A small electron polaron in Ga$_{2}$O$_{8}$Si$_{2}$Sr [P2$_{1}$/c, monoclinic] was studied in r2SCAN, where its stabilisation energy of the self-trapped state equals 0.01 eV, its level position below the CBM equals 2.22 eV and its structural distortion energy ΔE$_{dist}$ equals 2.21 eV.